Computed values

Crystal  Space group  System  Method  Remark  Result  measured
crystalline borazine (BNH2)  -  at 1.5 gigapascals  r2SCAN+D3(BJ)  -  lowest optical phonon at the zone centre (negative if imaginary) 63.97 cm⁻¹  -
α-Ga2O3  R-3c  +2.4% biaxial strain in the (10-10) plane  DFT (LDA)  -  calculated band gap 2.37 eV  unstrained Ga2O3 (α, corundum, R-3c): band gap = 5.1 eV
Cr2La2CSi2  I4/mmm  at 4 gigapascals  DFT (LDA)  -  density of states within about 0.2 eV of the Fermi level 0.911 states/eV per atom  -
Mn3Se4  P63/m  AFM stacking of FM (0001) layers  hybrid DFT (HSE06)  -  net moment 0.00 μB per atom  -
C6H4BrNO  P21  -  DFT (LDA)  doubtful: it relaxed to a cell whose proportions differ from the given one's by over 8%  calculated band gap 0.29 eV  -
Al6MnGe2  P-62m  -  DFT (r2SCAN)  -  density 4.238 g/cm³; mean distance to the nearest neighbour 2.507 Å; lattice constant a 6.865 Å; lattice constant c 3.476 Å; mean distance from the Ge site to its 9 nearest neighbours 2.731 Å  -
VSc2AsO8  Amm2  -  hybrid DFT (HSE06)  -  calculated band gap 4.79 eV  -
SnIn4Se8  R3m  -  DFT (r2SCAN)  -  energy of formation -0.61 eV per atom  -